Calculated properties

With r2SCAN, we obtain for Os3As4S2 (P21/c) (remark: the magnetic order is undecided) a maximum magnetic moment on an individual atom of 0.47 Bohr magnetons, a magnetization of 0.00 T, a modulus of the electron spin polarization P(E$_F$) of 0.00 % and an energy of the lowest non-ferromagnetic order relative to the ferromagnetic state of -4 meV per magnetic atom.
Calculations on AcKMnO$_6$W (Pc) with HSE06 yield a maximum magnetic moment on an individual atom of 4.21 Bohr magnetons, a magnetization of 0.00 T and an energy of the lowest non-ferromagnetic order relative to the ferromagnetic state of -8 meV per magnetic atom.
Calculations on FeO$_4$Sb (P-42$_1$m) with HSE06 yield a maximum magnetic moment on an individual atom of 4.04 Bohr magnetons, a magnetization of 0.00 T and an energy of the lowest non-ferromagnetic order relative to the ferromagnetic state of -80 meV per magnetic atom.
With r2SCAN, we obtain for LaS$_3$Ti (Pnma) a maximum magnetic moment on an individual atom of 0.68 Bohr magnetons, a magnetization of 0.00 T and an energy of the lowest non-ferromagnetic order relative to the ferromagnetic state of -13 meV per magnetic atom.
With r2SCAN, we obtain for Ti3Co4Sb3 (Imm2) a maximum magnetic moment on an individual atom of 1.50 Bohr magnetons, a magnetization of 0.22 T, a modulus of the electron spin polarization P(E$_F$) of 100 % and an energy of the lowest non-ferromagnetic order relative to the ferromagnetic state of 19 meV per magnetic atom.
With r2SCAN, we obtain for Al$_7$Co$_{17}$Ta$_2$Ti$_6$ (Fm-3m) a maximum magnetic moment on an individual atom of 1.89 Bohr magnetons and a magnetization of 0.35 T.
Calculations on NiPb (P4/nmm) with r2SCAN (remark: the magnetic order is undecided) yield a maximum magnetic moment on an individual atom of 0.83 Bohr magnetons, a magnetization of 0.00 T, a modulus of the electron spin polarization P(E$_F$) of 0.00 % and an energy of the lowest non-ferromagnetic order relative to the ferromagnetic state of 0.0 meV per magnetic atom.
Calculations on B$_3$Ca$_4$EuO$_{10}$ (Cm) with r2SCAN (remark: the magnetic order is undecided) yield a maximum magnetic moment on an individual atom of 5.93 Bohr magnetons, a magnetization of 0.31 T and an energy of the lowest non-ferromagnetic order relative to the ferromagnetic state of 0.0 meV per magnetic atom.
Calculations on MnO$_4$Ti$_2$ (Pnnm) with r2SCAN yield a maximum magnetic moment on an individual atom of 3.90 Bohr magnetons, a magnetization of 0.45 T and an energy of the lowest non-ferromagnetic order relative to the ferromagnetic state of 5 meV per magnetic atom.
With r²SCAN+U+rVV10, we obtain for Mn2Ti2F15 (P21) (remark: the magnetic order is undecided) a maximum magnetic moment on an individual atom of 3.26 Bohr magnetons, a magnetization of 0.29 T and an energy of the lowest non-ferromagnetic order relative to the ferromagnetic state of 0.0 meV per magnetic atom.
With r²SCAN+U, we obtain for Ba$_2$NbNiO$_6$ (P6$_3$mc) a maximum magnetic moment on an individual atom of 1.67 Bohr magnetons, a magnetization of 0.09 T and an energy of the lowest non-ferromagnetic order relative to the ferromagnetic state of 127 meV per magnetic atom.
With HSE06, we obtain for Cu$_6$O$_8$Pt (C2/m) a maximum magnetic moment on an individual atom of 0.71 Bohr magnetons and a magnetization of 0.00 T.